Calculated properties

With GGA-PBE, we obtain for tetragonal bismuth oxide iodide (remark: the highest of several in any direction) a zone-center LO phonon frequency of 464 1/cm.
Calculations on 2H-tungsten diselenide with B3LYP (remark: it relaxed far from the starting structure; the highest of several in any direction) yield a zone-center LO phonon frequency of 302 1/cm.
With r²SCAN+U, with HSE06's ε∞, we obtain for rutile-type manganese(II) fluoride (remark: the highest of several in any direction) a zone-center LO phonon frequency of 495 1/cm.
Calculations on pyrochlore neodymium zirconate with PBE0 (remark: the highest of several) yield a zone-center LO phonon frequency of 678 1/cm.
With revPBE+D3, we obtain for zircon-type erbium phosphate (remark: the highest of several in any direction) a zone-center LO phonon frequency of 1158 1/cm.
Calculations on SiP2O7 (Pa-3) with RPBE (remark: the highest of several) yield a zone-center LO phonon frequency of 1271 1/cm.
With r²SCAN+D4, we obtain for monoclinic gallium telluride (C2/m) (remark: the highest of several in any direction) a zone-center LO phonon frequency of 277 1/cm.
With r²SCAN+D4, we obtain for ZnCo₂O₄ (zinc cobaltite) (Fd3̄m) (remark: the highest of several) a zone-center LO phonon frequency of 705 1/cm.
With r²SCAN0, we obtain for MgAl2O4 spinel (Fd-3m) (remark: the highest of several) a zone-center LO phonon frequency of 884 1/cm.
Calculations on Li2GeO3 (Cmc21) with RPBE (remark: the highest of several in any direction) yield a zone-center LO phonon frequency of 835 1/cm.
With r²SCAN0, we obtain for stibnite antimony sulfide (Pnma) (remark: the highest of several in any direction) a zone-center LO phonon frequency of 376 1/cm.
Calculations on rock-salt europium telluride with GGA-PBE (remark: the same as its TO mode, since it is a metal in this method) yield a zone-center LO phonon frequency of 109 1/cm. In experiments on EuTe (phase not stated), the zone-centre LO phonon is 145 cm⁻¹ (1.8 K, resonant Raman scattering).
Calculations on inverse spinel magnesium ferrite (Imma) with PBE0 (remark: the highest of several in any direction) yield a zone-center LO phonon frequency of 739 1/cm.
With RPBE, we obtain for tarapacaite (potassium chromate) (remark: it relaxed far from the starting structure; the highest of several in any direction) a zone-center LO phonon frequency of 933 1/cm.
With r²SCAN+rVV10, we obtain for cadmium silicon phosphide chalcopyrite (remark: the highest of several in any direction) a zone-center LO phonon frequency of 508 1/cm.
With GGA-PBE, we obtain for wolframite-type manganese tungstate (remark: the highest of several in any direction) a zone-center LO phonon frequency of 795 1/cm.
With B3LYP, we obtain for orthorhombic aluminum tungstate (remark: the highest of several in any direction) a zone-center LO phonon frequency of 1051 1/cm.
With BEEF-vdW, we obtain for rock-salt lanthanum monosulfide (remark: the same as its TO mode, since it is a metal in this method) a zone-center LO phonon frequency of 248 1/cm.
With B3LYP, we obtain for Cs₂AgBiBr₆ (cesium silver bismuth bromide) (Fm3̄m) (remark: the highest of several) a zone-center LO phonon frequency of 160 1/cm.
With LDA, we obtain for beta-silver molybdate (remark: the highest of several) a zone-center LO phonon frequency of 846 1/cm.
Calculations on cubic BaZrO3 (Pm-3m) with r²SCAN+D3 (remark: the highest of several) yield a zone-center LO phonon frequency of 701 1/cm.
Calculations on normal spinel zinc ferrite with revPBE+D3 (remark: the highest of several) yield a zone-center LO phonon frequency of 508 1/cm.
With GGA-PBE, we obtain for chalcopyrite zinc tin phosphide (remark: the highest of several in any direction) a zone-center LO phonon frequency of 340 1/cm.
Calculations on Ca₁₂Al₁₄O₃₃ (C12A7) (I4̄) with HSE06+D3 (remark: the highest of several in any direction) yield a zone-center LO phonon frequency of 956 1/cm.
With HSE06+D3, we obtain for SbSeI (Pnma) (remark: the highest of several in any direction) a zone-center LO phonon frequency of 231 1/cm.
Calculations on YAG (YAG) with GGA-PBE (remark: the highest of several) yield a zone-center LO phonon frequency of 818 1/cm.
With HSEsol, we obtain for spinel ZnCr2S4 (Fd-3m) (remark: the highest of several) a zone-center LO phonon frequency of 414 1/cm.
Calculations on tetragonal rutile tin dioxide with r²SCAN+rVV10 (remark: the highest of several in any direction) yield a zone-center LO phonon frequency of 753 1/cm.
Calculations on TmPO₄ (thulium phosphate) (I4₁/amd) with r²SCAN+D4 (remark: the highest of several in any direction) yield a zone-center LO phonon frequency of 1200 1/cm.
Calculations on CdCl2 (R-3m) with HSE06+D3 (remark: the highest of several in any direction) yield a zone-center LO phonon frequency of 239 1/cm.
Calculations on tetragonal bismuth oxide bromide with HSE06 (remark: the highest of several in any direction) yield a zone-center LO phonon frequency of 538 1/cm.
Calculations on CuBa₂TeO₆ (C2/m) with PBE0 (remark: the highest of several in any direction) yield a zone-center LO phonon frequency of 750 1/cm.